With LAK on r2SCAN geometries, we obtain for Ia-3 In2O3 with 4.8×10²⁰ Se atoms/cm³ occupying 1.04% of the O positions (periodic array of neutral dopants, at the undoped r2SCAN lattice, no spin-orbit coupling) (remark: not checked against measurements) a calculated mean energy of the Se p level in the gap above the valence band edge of 0.67 eV, a calculated lowest energy of the Se-derived p level in the gap, relative to the valence band maximum of 0.66 eV, a calculated upper edge of the Se p gap level relative to the VBM of 0.69 eV, a degree of filling of the selenium p level in the forbidden gap of 100 % and a Se-projected weight of the Se p-derived gap state of 29 %.